| crystal | system | method | closest S-Ru approach [Å] | closest S-Al approach [Å] | Bader charge qB of the S impurity [e] | dilation normal to the GB plane relative to the clean GB [Å] |
|---|---|---|---|---|---|---|
| Σ3 (112)[11̄0] symmetric tilt grain boundary of CsCl-structured RuAl with substitutional S on Al sites | 2.29 solute atoms/nm² | r2SCAN | 2.32 | 2.82 | -0.65 | 0.00 |